DFT results

L10 PtFe, (001)-plane biaxial strain: -1% | MEAM (force field) | lowest q = 0 optical phonon frequency ν_opt (minus sign if imaginary) 169.0 1/cm
Zn2HgSeTe2 [P3m1] | DFT-r2SCAN | a 4.340 Å | cell length c 10.59 Å | density 6.394 g/cm^3 | ⟨d_NN⟩ 2.583 Å | shortest Hg nearest-neighbour distance 2.682 Å | maximum first-shell bond length around mercury 2.814 Å
W2Ir3Co3 [Amm2] | DFT-PBEsol | mean density of states in a window of roughly ±0.2 eV centred on E_F 0.697 states/eV per atom | spin polarisation of the electronic states near the Fermi level 1.29 % | largest atomic spin magnetic moment 0.504 Bohr magnetons
TaIr2RuO8 [Cmm2] | DFT-PBEsol | mean density of states in a window of roughly ±0.4 eV centred on E_F 0.426 states/eV per atom | spin polarisation of the electronic states near the Fermi level -1.18 % | largest atomic spin magnetic moment 0.197 Bohr magnetons
MnTe [I-4m2] | WC | net magnetic moment μ 0.00 μB per atom
RuSe2 [Pnnm], under uniaxial strain of -1.6% in the [010] direction | DFT-PBEsol | energy difference ΔE with respect to the unstrained lattice 4.580 meV atom⁻¹ | stress along the uniaxial loading direction (positive for tension) -5.043 GPa
InAl7N4P4 [Cm], (010)-plane biaxial strain: +2% | DFT-PBE | a 11.80 Å | lattice constant b 6.944 Å | cell length c 8.530 Å | density 3.124 g/cm^3 | ⟨d_NN⟩ 2.073 Å | shortest P nearest-neighbour distance 2.336 Å
HfZrGe2Si2 [C2] | DFT-PBEsol | mean distance d_avg of the 14 nearest atoms from the Hf site 2.995 Å
CoFeB [Ima2], +0.8% biaxial strain in the (001) plane | DFT-PBEsol | mean density of states in a window of roughly ±0.2 eV centred on E_F 0.733 states/eV per atom | spin polarisation of the electronic states near the Fermi level -25.50 % | largest atomic spin magnetic moment 1.968 Bohr magnetons | energy difference ΔE with respect to the unstrained lattice 1.517 meV atom⁻¹ | average in-plane stress (tensile positive) 3.611 GPa
Cd2Ni3Co3C2 [Pmmm] | MACE-MPA-0 (machine-learned potential) | lowest q = 0 optical phonon frequency ν_opt (minus sign if imaginary) 73.16 1/cm
stannite-type HgCu2GeS4, (001)-plane biaxial strain: +1.5% | DFT-PBEsol | lowest q = 0 optical phonon frequency ν_opt (minus sign if imaginary) 43.91 1/cm
Zn3CdS3Se [Cm] | DFT-PBE | calculated band gap 1.45 eV
GeTiO4 [P-3m1], under uniaxial strain of +0.75% in the [11-20] direction | DFT-PBEsol | average lateral strain -0.296 %
Al2O3 [R-3], +2% uniaxial strain along [0001], other dimensions held | DFT-PBEsol | energy difference ΔE with respect to the unstrained lattice 3.407 meV atom⁻¹ | stress along the uniaxial loading direction (positive for tension) 6.498 GPa
InB5N6 [Cm] | DFT-r2SCAN | calculated band gap 0.92 eV
AuAgSn3 [C2], +4.5% uniaxial strain along [100], other dimensions held | DFT-PBEsol | mean density of states in a window of roughly ±0.2 eV centred on E_F 0.389 states/eV per atom | stress along the uniaxial loading direction (positive for tension) 3.395 GPa